Simulation summary

TlIn (Imma, No. 74)
functional: DFT-PBE
formation energy from the elements: 0.02 eV atom⁻¹

Ge3CdS2Te2 (P4/mmm)
functional: DFT-PBE
formation energy from the elements: -0.10 eV atom⁻¹

RuAsP (Pmn21)
functional: PET-MAD-S 1.6+D3(BJ) (machine-learned potential)
formation energy from the elements: -0.60 eV atom⁻¹

InBi2FeO6 (R3, No. 146)
functional: DFT-PBEsol
formation energy from the elements: -1.35 eV atom⁻¹